First-principles data

As transport along the Σ11 (113)/[1-10] symmetric tilt grain boundary in face-centred cubic Rh | RPBE (remark: the same calculation in r2SCAN missed its lab check) | excess energy of As on a substitutional site over the most favorable As configuration there 0.00 eV | E(As_Rh + V_Rh pair) − E(most stable As state there) 1.09 eV | energy difference between the As interstitial or interstitialcy and the most stable state of As there 1.51 eV